1. the aqueous cleavage of the Hf-O bond of Hf(OSiH3)2(OH)-OSiH3 (a cluster model of a silicate of Hf) by OH⁻, 3 further explicit waters, etchant at 1 mol/L, hydrolysis: PBE0-D3(BJ)/SMD//B3LYP-D4 (remark: this method missed its lab check; the metal has fewer neighbors than in many solids, so may react far more easily than its film; the metal may hold too few waters; ωB97M-V's barriers on metals are below measured ones; forms with a further bridge, which can be much lower, were left out) Gibbs free energy of activation ΔG‡ at 25 °C for the greatest climb from the reactants or any previously reached minimum 54.7 kJ mol⁻¹, log₁₀(k_TST/s⁻¹) per bond (25 °C, [etchant] = 1 M) 3.2
2. hexacoordinate site on the (100) face of ScF3, reaction Sc(NMe2)* + F* + Ga(NMe2)3(g) → Sc(NMe2)2* + GaF(NMe2)2(g) at a top Sc atom (originally bonded to 6 F), periodic surface cell, 1.62 nm² in area: ωB97M-V//r2SCAN+rVV10 (remark: not checked against measurements; a state may be metastable) ligand-uptake reaction energy 0.65 eV
3. CH3N(CH3)CH2CHCH2 adspecies on the Al termination of Ni2Al3(10-11): detailed balance with unit sticking on rev-vdW-DF2 (remark: this method missed its lab check on binding energies) log10 k_des (s⁻¹) at 200 °C -7.5, log10 k_des (s⁻¹) at 300 °C -2.7, log10 k_des (s⁻¹) at 400 °C 0.6
4. a-BN with sp² hybridization, reaction B-N + HBr → B-Br + H-N of one molecule with one B-N bond, single typical site: bond length 1.44 Å, B under attack with 3 N neighbors, departing N with 3 B neighbors and angles to the bond of 110° and 119°: rev-vdW-DF2 on r2SCAN+rVV10 geometries (remark: the same calculation in r2SCAN+rVV10 missed its lab check on reaction energies; the glass is a bond-switching model) Δ_rE relative to the infinitely separated molecule and glass, negative if exoergic 1.66 eV
5. α-cristobalite SiO2(101) with 4.9 single Si-OH groups per nm², reaction O-Mn(EtCp)* + H2O → O-Mn(OH)* + EtCpH (co-reactant's ligand exchange; following O-H* + Mn(EtCp)2 → O-Mn(EtCp)* + EtCpH; the grafted Mn is bonded to one O and one OH of the surface), slab model with a 1.63 nm² lateral cell: HSE06-D3(BJ)//r2SCAN+rVV10 (remark: r2SCAN+rVV10 missed its lab check on barriers) forward reaction barrier from the adsorbed state 0.70 eV, TS energy vs. separated reactants -0.02 eV, barrier for the back reaction of the adsorbed products 0.58 eV, max(E_j − E_i) over all states i and later states j of the reaction path, including the desorbed state 0.91 eV
6. hydroxylated β-Ga2O3(010), with 5.8 terminal OH and 5.8 bridging OH per nm², reaction O-H* + O-ZnEt* → (O)2Zn* + C2H6 (later ligand exchange; following O-H* + ZnEt2 → O-ZnEt* + C2H6; the grafted Zn is bonded to one O and two OH of the surface), 1.37 nm² cell: ωB97M-V//r2SCAN+rVV10 (remark: not checked against measurements) reaction energy with products at infinite separation 0.02 eV, ΔE_rxn (adsorbed products, before desorption) -0.37 eV, E_des (product) 0.39 eV
7. reactant complex of the gas-phase oxidative addition Rh(MeCp) + CH4 → RhH(MeCp)(CH3), triplet multiplicity: PW6B95-D3(BJ)//ωB97X-D3(BJ) (remark: not checked against measurements) relative enthalpy ΔH at 298 K (isolated reactants taken as zero) -38.2 kJ mol⁻¹
8. aqueous conversion of [Fe(C7H4O3)(H2O)4]⁺ (octahedral, sextet, ligand bound by 1 carboxyl O and 1 phenolic O) to [Fe(C7H5O3)(OH)(H2O)3]⁺ (octahedral, sextet, ligand bound by 1 carboxyl O and 1 phenolic O, protonated at carboxyl O), balanced by liquid water; ligand, in any protonation state: salicylate: PBE0-D3(BJ)/SMD//B3LYP-D4 with no outer waters (remark: not checked against measurements) Gibbs energy change under standard-state conditions at 25 °C 20.7 kJ mol⁻¹
9. monoclinic ZrO2 in P21/c, N on O's site next to Sc on Zr's site, charge +1, spin 1/2, on the O site with 3 Zr at a mean 2.09 Å, about C1 symmetry, nucleus: Zr with 6 O at 2.06 to 2.27 Å and 1 N at 2.25 Å, 2.25 Å from the atom with the most spin: r2SCAN on HSE06 geometries (remark: the isotropic part lacks core polarization; in a test radical the isotropic part was over 25% off the all-electron value) Zr-91 spin-dipolar hyperfine constant A_dip (A∥ = A_iso + 2A_dip) 0.81 MHz
10. w-InN, titanium-on-indium substitution, q = +1, defect density 1×10²⁰ cm⁻³, without phonon-carrier scattering, orientational average: HSE06 (partly with r2SCAN force constants) + T-matrix and Boltzmann transport (remark: the same calculation in r2SCAN missed its lab check on dopants that give free carriers; the defect's scattering is probably a little low; from a small supercell, whose images affect the defect strongly) κ_L (300 K, defect IFC perturbation only) 90.6 W/(m·K)
11. platinum in place of an ruthenium atom in amorphous Ru37Ta37N26, sample mean, one value per site: RPBE on r2SCAN geometries (remark: not checked against measurements; a learned potential made the glass; only 2 sites gave a value) substitutional defect formation energy (bulk Pt and bulk Ru reservoirs) -0.36 eV
12. hydrogen-passivated Ge(100)-2×1 surface with one hydrogen atom on each dimer atom, etch step (*Ge)2(*GeH)GeH + N2O(g) → (*Ge)2GeH-O-*GeH + N2(g) (N2O inserting O into the Ge-Ge dimer bond), simulation box with 1.28 nm² in-plane area: HSE06-D3(BJ)//r2SCAN+rVV10 with a ωB97M-V cluster correction (remark: not checked against measurements) energy of adsorption before reaction (negative = favourable) -0.15 eV, energy of the separated products relative to the separated reactants -3.47 eV, ΔE (separated reactants → adsorbed products) -3.58 eV, energy required to desorb the volatile reaction product 0.11 eV
13. atomic nitrogen occupying a subsurface interstice of the stepped Rh(211) facet, N areal density 1.4 nm⁻², energetically preferred site between 2.15 and 4.3 Å deep: rev-vdW-DF2 maximum displacement of the host atoms 0.15 Å, elastic energy of the host crystal 0.62 eV
14. formation of ScCl2 and GeH3Cl from ScCl3 and GeH3 via gas-phase abstraction: ωB97M-V//ωB97X-D3(BJ) (remark: this method missed its lab check on transition metals' reaction enthalpies) enthalpy of reaction at 298 K 78.5 kJ mol⁻¹, ΔG_r at 1 bar and 100 °C 81.5 kJ mol⁻¹, ΔG_r at 1 bar and 200 °C 82.4 kJ mol⁻¹, ΔG_r at 1 bar and 300 °C 83.4 kJ mol⁻¹, ΔG_r at 1 bar and 400 °C 84.3 kJ mol⁻¹
15. tetragonal iridium oxide IrO2 in P42/mnm, vanadium impurity atoms dissolved, rich limits from the elemental reference phases or the onset of spontaneous vacancy formation, neglecting secondary compound phases: optB86b-vdW on r2SCAN geometries (remark: the same calculation in r2SCAN missed its lab check) Q (V_Ir mechanism, equilibrium, Ir-rich, from the most stable site) 6.92 eV, equilibrium E_a for Ir-vacancy-assisted diffusion from the ground-state site, O-rich 4.09 eV
16. reaction Al(hfac)Cl2* → AlCl2* + hfac* on Al/Cu-terminated θ-CuAl2(101), hfac: hexafluoroacetylacetonate: optB88-vdW//rev-vdW-DF2 (remark: the same calculation in rev-vdW-DF2 missed its lab check; DFT didn't follow the whole path) energy of the activated complex relative to the reactant in the gas phase -0.89 eV